α-cristobalite SiO2(101) surface with 4.9 single silanol groups per nm², band of the rock of CH3 bonded to C (mixed with the C-C stretch of CH2 bonded to C and Si; skeletal bend at Si bonded to C, two Cl and O; the lower in wavenumber of 2 such; one mode per cell) at the reacting site after the step O-H* + Si(nPr)Cl3 → O-Si(nPr)Cl2* + HCl, supercell cross-section 1.6 nm² by DFT (PBEsol) (remark: such values missed their lab check in r2SCAN+rVV10; the product may have lower forms) => harmonic wavenumber 890 cm-1
slab of Si(001) with an otherwise unterminated 2×1 surface, band of the bend of SiH bonded to Ge and two Si (2 modes per cell) at the reacting site before the step H* + H* → H2(g) (at the two atoms of one dimer (Si-H and Ge-H)), supercell cross-section 2.4 nm² by DFT (PBEsol) => harmonic wavenumber (intensity-weighted mean) 588 cm-1